Calculated properties

Formula, Symmetry, System, Functional, Remark, Electron affinity (EA) [eV]
ZrSn2S6, -, "P substituting for S (next to 1 Sn and 2 Zr) in a sheet, 8.33% P", r²SCAN, -, 5.70
(11-20)-oriented Ga2CaP2 surface, "P63/mmc, #194", 3.9 Å thick layer, PBE, -, 3.15
(010)-oriented Al3PAsSb surface, "Cm, #8", 4.1 Å thick layer, LDA, -, 3.99
Sn2HfS3Se3, -, 2D sheet, WC, doubtful, 5.53
(11-20)-oriented CuPt-ordered In0.5Al0.5P surface, "R3m, #160", 4.0 Å thick layer, HSE06@PBE, -, 3.40
Ga5As4Sb, R3m, "(11-20) surface, 8.3 Å film", AM05, -, 3.70
C, -, "P substituting for C in a sheet, 1 in 32", RPBE, -, 4.17
InBiSb4Te9, "Cm, #8", "2D sheet, 1L", PBEsol+D3(BJ), doubtful, 4.43